First-principles data

Within rev-vdW-DF2 on r2SCAN+rVV10 geometries, one gold atom on an unsupported, defect-free monolayer of GaSe (remark: the same calculation in r2SCAN+rVV10 missed its lab check) is found to have a binding energy (at its deepest site, against the free atom, positive if bound) of 1.45 eV.

one Cr adatom on unsupported graphene with a hexagonal hexavacancy, one whole carbon ring taken out was studied in RPBE on r2SCAN+rVV10 geometries (remark: the same calculation in r2SCAN+rVV10 missed its lab check), where its binding energy (at its deepest site, against the free atom, positive if bound) equals 6.23 eV and its energy relative to an adatom on the pristine sheet (at its deepest site) equals -6.27 eV.

The Zr-O pair (Zr on Cu's site and interstitial O) in Cu (Fm-3m) (108-site supercell, 1.97 Å apart, sharing 4 host neighbours, O beside 5 Cu) was studied in PBEsol on rescaled r2SCAN geometries (remark: not checked against measurements), where its binding energy (positive if they attract) equals 1.131 eV.

one Ag atom on free-standing pristine monolayer 1H-WS2 was studied in rev-vdW-DF2 on r2SCAN+rVV10 geometries (remark: the same calculation in r2SCAN+rVV10 missed its lab check), where its binding energy (at its deepest site, against the free atom, positive if bound) equals 0.58 eV and its energy relative to the free atom (at the transition state for passing through) equals 6.83 eV.

single Au atom on freestanding 1T-HfS$_2$ monolayer with two S vacancies at nearest sites on opposite faces was studied in RPBE on r2SCAN+rVV10 geometries (remark: the same calculation in r2SCAN+rVV10 missed its lab check), where its binding energy (at its deepest site, against the free atom, positive if bound) equals 3.39 eV, its energy relative to the free atom (at the transition state for passing through) equals -1.76 eV, its energy relative to an adatom on the pristine sheet (at its deepest site) equals -3.06 eV and its energy relative to an adatom on the pristine sheet (at the transition state for passing through) equals -1.43 eV.

Within RPBE on r2SCAN+rVV10 geometries, single Ir atom on unsupported 1H-phase WS$_2$ monolayer with a pore left by removing one W and its full shell of six S (remark: the same calculation in r2SCAN+rVV10 missed its lab check; the empty opening is metastable) is found to have a binding energy (at its deepest site, against the free atom, positive if bound) of 8.18 eV and an energy relative to an adatom on the pristine sheet (at its deepest site) of -6.13 eV.

one In adatom on free-standing monolayer h-BN with a four-atom hole (one N and its three neighbours) whose 6 rim atoms are replaced by O was studied in r2SCAN+rVV10 (remark: this method missed its lab check), where its binding energy (at its deepest site, against the free atom, positive if bound) equals 0.47 eV, its energy relative to the free atom (at the transition state for passing through) equals 0.38 eV, its energy relative to bulk In (at its deepest site) equals 2.17 eV, its energy relative to bulk In (at the transition state for passing through) equals 3.03 eV, its energy relative to an adatom on the pristine sheet (at its deepest site) equals -0.15 eV and its energy relative to an adatom on the pristine sheet (at the transition state for passing through) equals 0.70 eV.

one K adatom on unsupported graphene with a hexagonal hexavacancy, one whole carbon ring taken out was studied in RPBE on r2SCAN+rVV10 geometries (remark: the same calculation in r2SCAN+rVV10 missed its lab check), where its binding energy (at its deepest site, against the free atom, positive if bound) equals 2.86 eV, its energy relative to the free atom (at the transition state for passing through) equals -2.67 eV, its energy relative to an adatom on the pristine sheet (at its deepest site) equals -1.98 eV and its energy relative to an adatom on the pristine sheet (at the transition state for passing through) equals -1.79 eV.

Within RPBE on r2SCAN+rVV10 geometries, one Nb atom on free-standing monolayer 1H-MoS2 with two neighbouring empty S columns (remark: the same calculation in r2SCAN+rVV10 missed its lab check; a lower state that displaces an atom of the sheet isn't counted) is found to have a binding energy (at its deepest site, against the free atom, positive if bound) of 5.71 eV and an energy relative to an adatom on the pristine sheet (at its deepest site) of -3.55 eV.

Within RPBE on r2SCAN+rVV10 geometries, one Sr atom on free-standing monolayer h-BN with a six-atom hole (one ring) (remark: the same calculation in r2SCAN+rVV10 missed its lab check) is found to have a binding energy (at its deepest site, against the free atom, positive if bound) of 5.26 eV and an energy relative to an adatom on the pristine sheet (at its deepest site) of -5.39 eV.

an Cs adatom on substrate-free graphene with a 5/7-ring tilt grain boundary of misorientation 21.8° was studied in r2SCAN+rVV10 (remark: this method missed its lab check), where its binding energy (at its deepest site, against the free atom, positive if bound) equals 2.22 eV, its energy relative to the free atom (at the transition state for passing through) equals 13.86 eV, its energy relative to bulk Cs (at its deepest site) equals -1.44 eV, its energy relative to bulk Cs (at the transition state for passing through) equals 14.64 eV, its energy relative to an adatom on the pristine sheet (at its deepest site) equals -0.48 eV and its energy relative to an adatom on the pristine sheet (at the transition state for passing through) equals 15.61 eV.

isolated Ti atom on a suspended pristine 1T-PtSe$_2$ monolayer was studied in rev-vdW-DF2 on r2SCAN+rVV10 geometries (remark: the same calculation in r2SCAN+rVV10 missed its lab check), where its binding energy (at its deepest site, against the free atom, positive if bound) equals 6.04 eV.